Crystal & Symmetry & System & Functional & Remark & Result \\
\hline
Nb$_{4}$Rh$_{4}$Bi$_{3}$Sb & #215 & - & r2SCAN+rVV10 & - & E$_{f}$ -0.2 eV/atom \\
RbK2Br3 & P-3m1, No. 164 & - & PBEsol & - & lowest zone-center optical phonon frequency (negative if imaginary) 50.75 cm⁻¹ \\
CdZnTe$_{2}$ & #25 & (001) biaxial strain, ε = -2% & PBEsol & - & ΔE vs. the undeformed cell 4.132 meV atom⁻¹; half-trace of the in-plane stress tensor (compression negative) -1.092 GPa \\
CsLi2CeCl6 & R-3, No. 148 & - & MGGAC & - & calculated E$_{gap}$ 1.8 eV \\
In$_{2}$C$_{3}$N$_{6}$ & #12 & in the unit cell of Y$_{2}$C$_{3}$N$_{6}$ & r2SCAN & doubtful & average electronic part of the relative permittivity 5.615; n$_{∞}$ (orientational average) 2.370 \\
GdCuO$_{2}$ & #194 & - & HSE06 & without LO-TO splitting & highest phonon wavenumber at q = 0 (without LO–TO splitting) 722 cm⁻¹ \\
TaRhCoCu & F-43m & - & HISS & - & volume per atom 13 A^3/atom \\
Hf$_{3}$ZrIr$_{4}$As$_{4}$ & #215 & - & r2SCAN & - & mass density 12.38 g cm⁻³; mean NN distance 2.640 Å; cell parameter a 6.104 Å; average distance from Zr to its 4 nearest neighbors 2.653 Å; average distance from Hf to its 4 nearest neighbors 2.640 Å \\
CuNiIn$_{3}$ & #156 & - & r2SCAN+rVV10 & - & N(E) within ~0.2 eV of E$_{F}$ 0.196 states/eV per atom \\
In$_{2}$SiGeO$_{6}$ & #157 & - & MACE-MPA-0 (machine-learned potential) & - & transverse acoustic velocity v$_{T}$ in polycrystalline form 3.109 km/s; Debye temperature derived from elastic moduli 421.3 K \\
SrMg2Pb2 & I4/mmm & - & PBEsol & doubtful & N(E) within ~0.2 eV of E$_{F}$ 0.436 states/eV per atom \\
FeCoNi$_{2}$ & #123 & - & AM05 & - & N(E) within ~0.4 eV of E$_{F}$ 0.876 states/eV per atom; spin polarization near E$_{F}$ -44.55 %; maximum local spin moment 2.724 Bohr magnetons \\
CuAl5 & P2/m & - & PBEsol & - & volume per atom 15 A^3/atom \\
ScZrRhCu & #216 & (001) biaxial strain, ε = +0.75% & HISS & - & volume per atom 17 A^3/atom \\
YHg$_{2}$ & #191 & - & HSE06 & - & N(E) within ~0.2 eV of E$_{F}$ 0.555 states/eV per atom; average band velocity magnitude at E$_{F}$ 6.405 10⁵ m/s \\
Sn$_{2}$OFBr & #67 & +1.8% shear deformation between [010] and [001] & DSH & - & calculated lowest direct bandgap 3.091 eV \\
ScAl$_{2}$N$_{3}$ & #119 & - & mTASK & - & effective mass of electrons 0.48 m_0 \\
AgCuCdGeS$_{4}$ & #82 & - & SOGGA & - & effective mass of electrons 0.08 m_0 \\
Hf$_{2}$Nb$_{2}$C$_{3}$N & #47 & - & r2SCAN & - & E$_{f}$ -1.1 eV/atom \\
GaAl$_{3}$As$_{3}$Sb & #38 & - & r2SCAN & - & E$_{f}$ -0.5 eV/atom \\
Sb2SiO5 & Cmc21 & - & DD-RSH-CAM & - & calculated lowest direct bandgap 4.791 eV \\
Rb$_{2}$AgBr$_{3}$Cl & #38 & - & HSE06 & - & E$_{f}$ -1.3 eV/atom \\
MgAsSe$_{2}$Br & #12 & in the unit cell of MgSbSe$_{2}$Br & HSE06 & - & calculated E$_{gap}$ 1.6 eV \\
MgZnCd$_{5}$Te$_{7}$ & #8 & - & PBEsol & - & volume per atom 33 A^3/atom \\